BEEF-vdW predicts that tetragonal SrPt₃P in #107 has a formation energy from the elements of -0.80 eV per atom.
PET-OMat-S (machine-learned potential) gives L21 Co₂FeSi a lowest ω_opt(Γ) (< 0 if imaginary) of 211.0 1/cm.
MACE-MPA-0 (machine-learned potential) gives triclinic TiAgF₆ in #2 (biaxially strained by +1.5% in the (001) plane) (remark: without LO-TO splitting) a top zone-centre optical mode of 603 1/cm.
PBEsol predicts that tetragonal YNiHgGe₂ in #119 (under biaxial strain of +2.25% in the (001) plane, other dimensions fixed) (remark: without LO-TO splitting) has a top zone-centre optical mode of 259 1/cm.